Calculated properties

r2SCAN+U predicts that MgNiO3(01-12) surface in R-3 (O-terminated, with O and Mg beneath, from the bulk band edges) has an ionization energy of 6.8 eV. hybrid DFT (HSE06) gives the (1 0 1) face of bismuthinite (Bi2S3) (S-terminated, with S beneath, from the bulk band edges) an ionization energy of 6.6 eV. hybrid DFT (HSE06) gives the (112) surface of Cs2PdI2Br4 in I4/mmm (ending in Br over I, from the bulk band edges) an ionization energy of 6.3 eV. hybrid DFT (HSE06) gives the (010) surface of CoNbO4 in C2/m (ending in CoNbO4 over CoNbO4, from the bulk band edges) an ionization energy of 7.6 eV. DFT (r2SCAN) predicts that the (10-2) surface of Y2Au5F21 in P2/c (ending in F over F and F, from the bulk band edges) has an ionization energy of 9.4 eV. r2SCAN+U+rVV10 predicts that the (100) surface of C14H30CoN2O16 in P-1 (ending in O over O and CH4O, from the bulk band edges) has an ionization energy of 6.3 eV. DFT (r2SCAN) gives Sr3CrTi2O9(10-10) surface in P-3m1 (terminated by a half-occupied layer of O, with SrTiO beneath, from the bulk band edges) an ionization energy of 5.9 eV. hybrid DFT (HSE06) predicts that the (210) surface of MgCd3O4 in P-43m (ending in half a plane of MgCd over O, from the bulk band edges) has an ionization energy of 6.2 eV. DFT (r2SCAN) gives Ag2Ga2Se3S(1 1 0) surface in C2 (Se-terminated, with Ga and Se beneath, from the bulk band edges) an ionization energy of 5.8 eV. DFT (r2SCAN) gives Ca5CuO6(1 3 1) surface in C2/m (Ca5CuO6-terminated, with Ca5CuO6 beneath, from the bulk band edges) an ionization energy of 3.7 eV. hybrid DFT (HSE06) predicts that KBi2CuS4(1 3 0) surface in Cmc21 (Cu-terminated, with K beneath, from the bulk band edges) has an ionization energy of 4.8 eV. hybrid DFT (HSE06) predicts that alpha-AlF3(10-10) surface (F-terminated, with AlF beneath, from the bulk band edges) has an ionization energy of 13.1 eV. DFT (r2SCAN) gives MoTe2O7(0 1 0) surface in P21/c (O-terminated, with O, Te, O and MoO beneath, from the bulk band edges) an ionization energy of 8.0 eV. hybrid DFT (HSE06) gives zinc-blende AlAs(1 1 0) surface (AlAs-terminated, with AlAs beneath, from the bulk band edges) an ionization energy of 5.8 eV. In the lab, AlAs (F-43m) shows an ionisation energy of 6 eV. DFT (r2SCAN) predicts that Cs4B9S9(0 0 1) surface in P-1 (Cs-terminated, with S and Cs beneath, from the bulk band edges) has an ionization energy of 4.6 eV. hybrid DFT (HSE06) gives InAlSb2(01-18) surface in R3m (InAlSb2-terminated, with InAlSb2 beneath, from the bulk band edges) an ionization energy of 4.9 eV.